Simulation summary

When migration of the ruthenium interstitial in TiSi<sub>2</sub> (Fddd) (lattice parameters a < b < c) is calculated with r²SCAN (remark: not checked against measurements), the migration energy along [110] is 0.40 eV, the migration barrier in all three dimensions is 0.53 eV and the E<sub>sol</sub> of Ru at the highest saddle point (μ_Ru = E<sub>bulk</sub>) is 2.66 eV.

We ran r²SCAN on migration of the sulfur interstitial in monoclinic HfO<sub>2</sub> (path: the lowest for long-range travel within one plane, charge +2) (remark: not checked against measurements) and found that its migration energy is 2.50 eV.

We ran r²SCAN on migration of the cobalt interstitial in Hf (P6<sub>3</sub>/mmc) (remark: not checked against measurements; a lower path may be missing; activation energies built on it missed their lab check) and found that its migration energy along [001] is 0.17 eV and its upper bound on the 3D migration barrier is 0.38 eV.

When W migration by the interstitial mechanism in Mo2N (I41/amd) is calculated with PBEsol on r2SCAN geometries (remark: not checked against measurements; the host's order may not be its lowest; the perfect host can distort, which makes this less sure; a lower, rearranged form of the interstitial may be missing; a lower path may be missing), the migration energy along [010] is 0.79 eV, the upper bound on the 3D migration barrier is 0.87 eV, the E<sub>sol</sub> of W at the highest saddle point (μ_W = E<sub>bulk</sub>) is 7.77 eV and the interstitial migration energy E<sub>m</sub> along a path that never takes a substitutional site is 0.56 eV.

When an adsorbed hafnium atom on the Al-terminated (001) facet of Al<sub>3</sub>Hf in the D0_22 phase (topmost atoms moved to the most favorable positions found, as-cut periodicity retained) is calculated with RPBE (remark: the same calculation in r2SCAN missed its lab check on pure metals' adatoms; its lowest form is Hf on Al's site plus Al adatom), the migration energy is 2.18 eV, the Q (E<sub>f</sub> + E<sub>m</sub>) for the stoichiometric crystal at 300 °C is 2.90 eV and the saddle-point energy relative to the unreconstructed defect is 1.01 eV.

When Al_Ir–V_Ir defect complex in IrAl (Pm-3m) is calculated with PBEsol (remark: the same calculation in r2SCAN missed its lab check on diffusion in compounds), the migration energy is 3.77 eV and the migration barrier relative to the lowest metastable state along the path is 3.06 eV.

We ran r²SCAN on Al migration by the vacancy mechanism in IrO2 (P42/mnm) (on Ir's site, paired with a vacancy of Ir) (remark: not checked against measurements; activation energies built on it missed their lab check) and found that its migration energy along [001] is 4.80 eV and its upper bound on the 3D migration barrier is 4.93 eV.

We ran r²SCAN on migration of the magnesium interstitial in α-quartz SiO<sub>2</sub> (path: the lowest for long-range travel along one line, charge +2) (remark: not checked against measurements) and found that its migration energy is 0.11 eV, its migration volume (positive if pressure raises the barrier) is 0.8 Å^3, its ∂E<sub>m</sub>/∂ε<sub>biax</sub> in the (001) plane, tensile strain positive is 13 meV/%, its min. dE_m/dε over orientations (uniaxial stress ∥ [100], tensile ε > 0) is -10 meV/% and its largest (most positive) strain coefficient of the migration energy among orientations, under uniaxial tension along [100] is 17 meV/%.